Computed values

Compound; Case; Theory; Remark; Result
amorphous indium gallium zinc oxide with an atomic ratio of In:Ga:Zn = 1:1:4; "O atom (bonded to 3 In and 1 Ga; 3.94 Å from the defect) at interstitial H (charge +1; as a hydroxyl; nearest metals Ga at 2.5 Å, Zn at 2.5 Å, Zn at 2.6 Å, Zn at 2.7 Å and In at 2.8 Å)"; DFT (r2SCAN); "not checked against measurements; a learned potential made the glass; without the cell's charged background, about 0.2 eV higher per unit of positive charge; with the core hole its sign may differ"; "initial-state O 1s binding-energy shift (relative to its element's mean in the defect-free film) 0.35 eV; initial-state O 1s binding-energy shift (relative to the same atom without the defect) 0.23 eV"
the gas-phase ion-pair formation e⁻ + SiH(OH) → Si(OH)⁺ + H⁻ + e⁻; -; ωB97M-V//ωB97X-D3(BJ); not checked against measurements; thermochemical threshold energy at 0 K 8.83 eV
F-terminated Si(100)-(2×1) (one F per dimer atom); "surface Si atom (bonded to H and 3 Si; 1.5 Å below the adsorbate-free surface's top heavy atom) beside reacted SiHMe3 (split into C3H9FSi (with F from the slab, with no bond to the surface) and H (on Si)), coverage 0.85 × 10¹⁴ cm⁻²"; r²SCAN+rVV10; other products may be lower; "bond length Si-H 1.49 Å; shortest bond length Si-Si 2.35 Å; longest bond length Si-Si 2.41 Å"
Na-Ga co-doped h-BN-like ZnO (25% Na, 25% Ga of cation sites), constrained to be planar; zero stress, one Zn24Na12Ga12O48 special quasirandom structure (SQS); r²SCAN+rVV10; -; "effective coordination number of O 4.0; mean bond length of O 2.009 Å"
beta-Si3N4; Ge_N defect, charge 0, spin 1/2, on the N site with 3 Si at a mean 1.73 Å, about C3h symmetry, nucleus: Ge with 3 Si at 2.14 Å, part of the defect and with the most spin; hybrid DFT (HSE06); this charge is never the stable one; "quadrupole coupling eQVzz/h of ⁷³Ge -109 MHz; field-gradient asymmetry η 0.00; net spin on the atom (in its Voronoi cell) 0.539 electrons; net s spin on the atom (in its PAW sphere) 0.014 electrons; net p spin on the atom (in its PAW sphere) 0.332 electrons; net d spin on the atom (in its PAW sphere) -0.004 electrons"
Al0.67Sc0.33N with 8.33% cation-site La doping in the layered-hexagonal (h-BN-type) phase, layers held planar; zero stress, one Al28Sc16La4N48 special quasirandom structure (SQS); DFT (r2SCAN); not checked against measurements; "lattice constant a 3.536 Å; lattice constant c 4.399 Å"
adsorbed CH2 on amorphous HfO2 at an OH coverage of 6.7 groups per nm²; associative (non-dissociative) adsorption at 0.84 nm⁻²; r²SCAN+rVV10; "one small patch, and a learned potential made the glass; at best metastable, as a reacted form is lower in r2SCAN+rVV10; a bond of the surface opens"; "net Bader charge on the adsorbate -0.06 e; vacuum level shift on adsorption 0.06 eV; magnitude of the adsorbate's Hirshfeld spin moment 0.00 μB"
AlN(10-10), initially unterminated, after 3.2 N/nm² were exchanged for 3 F each; surface area of 0.93 nm² per cell; r²SCAN+rVV10; -; shift of the vacuum level from the unmodified surface (against the potential deep in the slab) 3.55 eV